Computed values

Compound	Case	Functional	Remark	Result
a-InGaZnO$_{4}$ at a low density of 5.24 g/cm³	In atom (bonded to 6 O; to 5 O without the defect; 3.69 Å from the defect) at interstitial H (charge -1; as a hydroxyl; nearest metals Ga at 2.5 Å, In at 2.6 Å, In at 2.8 Å, In at 2.8 Å and In at 3.1 Å)	HSE06 on r2SCAN geometries	such values missed their lab check, which had only other elements; a learned potential made the glass; metals trap two of the electrons, and in HSE06 such forms are almost never as stable as charge +1	quadrupole coupling C_Q of ¹¹⁵In -209 MHz
single Cu adatom on free-standing pristine monolayer 1H-WSe$_{2}$ under 6% biaxial tensile strain	-	rev-vdW-DF2 on r2SCAN+rVV10 geometries	the same calculation in r2SCAN+rVV10 missed its lab check	binding energy (at its deepest site, against the free atom, positive if bound) 1.36 eV; energy relative to the free atom (at the transition state for passing through) -0.62 eV